CoPdAu2In (P3m1), +2% uniaxial strain along [0001]; HSE06 hybrid DFT; mean atomic volume 18.6 A^3/atom
AgLi$_2$IrH$_6$ (#164), +1% (0001) biaxial strain; AM05; mean atomic volume 10.7 A^3/atom
In$_5$SbTe$_9$ (#157); DFT-LDA; mean atomic volume 30.2 A^3/atom
NiZnGe$_6$N$_6$ (#225); PET-OMat-S (machine-learned potential); mean atomic volume 31.9 A^3/atom